Computed values

Q: What does r2SCAN give for MnNb3 (Immm, No. 71)?
A: The abs. cross section per particle volume (small sphere in water, 400–700 nm) is 12 μm²/μm³ and the abs. cross section per particle volume (small sphere in water, 700–1350 nm) is 3.0 μm²/μm³.